Simulation summary

At the PET-OMAD-S+D3(BJ) (machine-learned potential) level, Cd2ZnBr6 (P-3m1, trigonal) shows a lowest ω_opt(Γ) (< 0 if imaginary) of 19.22 cm⁻¹. According to DFT-PBE, wurtzite MgO (P63mc) (+2.25% biaxial strain in the (0001) plane, other dimensions held) has a lowest ω_opt(Γ) (< 0 if imaginary) of 194.8 cm⁻¹, an average ε_∞ of 3.025, a static refractive index n(0) averaged over directions of 1.739 and an optical birefringence (extraordinary minus ordinary) of 0.029. Experimentally, unstrained MgO (Fm-3m) has a refractive index of 1.74 (at 589 nm). Experimentally, unstrained MgO (phase not stated) has an electronic permittivity of 2.95 (square of refractive index, labelled sodium D line). At the SevenNet-0 (machine-learned potential) level, divanadium carbide (Fd-3m, cubic) shows a lowest ω_opt(Γ) (< 0 if imaginary) of 160.7 cm⁻¹. According to rigid-ion Morse (force field), SnGeO4 (P2_1/c, monoclinic) (+1.6% (001) biaxial strain) has a lowest ω_opt(Γ) (< 0 if imaginary) of 81.64 cm⁻¹. According to DFT-PBE, ScGaN2 (Pmmn) (on the lattice of ScInN2) has a lowest ω_opt(Γ) (< 0 if imaginary) of -180.5 cm⁻¹. At the SCC-DFTB (tight binding) level, silicon-XII (+2% (0001) biaxial strain) shows a lowest ω_opt(Γ) (< 0 if imaginary) of 140.4 cm⁻¹. According to PET-OMat-S (machine-learned potential), Na5Cl3Br2 (Immm, orthorhombic) has a lowest ω_opt(Γ) (< 0 if imaginary) of 60.36 cm⁻¹. At the DFT-PBEsol level, Al2InGa3As6 (P31m, trigonal) shows a lowest ω_opt(Γ) (< 0 if imaginary) of 52.47 cm⁻¹.